InTlBr3 (R3, #146), Tl-site Al (AlTl) (site 1 of 2), 1 in 6
functional: DFT-r2SCAN
substitution energy: 1.96 eV

Mg4Au2Sn (R-3m)
functional: optB88-vdW
density of electronic states g(E) within roughly 0.4 eV on either side of the Fermi level: 0.323 states/eV per atom

Sc6As5Se (C2/m)
functional: DFT-PBEsol
volume: 19.8 Å³ per atom

copper(I) tetracyanoborate (P-43m, #215), Cu-site Al (AlCu), 1 in 4
functional: DFT-r2SCAN
lattice parameter a: 5.362 angstrom
average nearest-neighbor distance at the 4-coordinate dopant site: 1.828 angstrom
relative change in volume per atom: -1.315 %